interstitial H in amorphous InGaZnO4, charge -1, as a hydroxyl whose O is bonded to Ga at 1.96 Å, Zn at 2.07 Å, In at 2.55 Å, with the next O 1.61 Å from H; DFT-r2SCAN (remark: a learned potential made the glass; this method's wavenumbers just missed their lab check); harmonic O-H stretching frequency: 2984 1/cm; r(O–H): 1.000 angstrom; Bader charge of the hydrogen atom: 0.62 e